DFT results

| Crystal | Space group | System | Theory | Remark | Result |
|---|---|---|---|---|---|
| Mg2NiAl | P6_3/mmc | [1-100] axis strained by +1.5%, remaining dimensions unchanged | PET-OMat-S (machine-learned potential) | - | strain energy 1.546 meV per atom; uniaxial stress (tension positive) 1.927 GPa |
| Sc3AlN4 | P2/m | under biaxial strain of +1.5% in the (100) plane, other dimensions fixed | r²SCAN | - | strain energy 7.412 meV per atom; average in-plane stress (tensile positive) 7.569 GPa |
| ZrTeSe4 | C2/m | (100) biaxial strain, ε = +1.5% | DFT-LDA | - | strain energy 4.032 meV per atom; average in-plane stress (tensile positive) 1.643 GPa |
| In4P2BiSb | Pmm2 | [100] axis strained by -1.5%, remaining dimensions unchanged | AM05 | doubtful: the k-mesh, or the interpolation on it, may be too coarse | strain energy 1.892 meV per atom; uniaxial stress (tension positive) -1.272 GPa |